With r2SCAN+rVV10, we obtain for FrAu3S2 (#164) an E_f of -0.50 eV atom⁻¹.
Calculations on LaBi3V4O16 (#21) with r2SCAN yield an E_f of -2.40 eV atom⁻¹.
Calculations on Cs2NpF7 (C2/c) with r2SCAN+U yield an E_f of -3.41 eV atom⁻¹.
Calculations on Tl2CrZr2Se6 (#12) with r2SCAN+rVV10 yield an E_f of -1.11 eV atom⁻¹.
Calculations on Ti6CCl14 (#64) with r2SCAN+U yield an E_f of -1.71 eV atom⁻¹.
With r2SCAN, we obtain for SrAuGe2 (#63) an E_f of -0.54 eV atom⁻¹.
Calculations on Ca3FeCl8 (C222) with r2SCAN+U+rVV10 yield an E_f of -2.31 eV atom⁻¹.
Calculations on Ca2MnRh3 (#166) with r2SCAN yield an E_f of -0.45 eV atom⁻¹.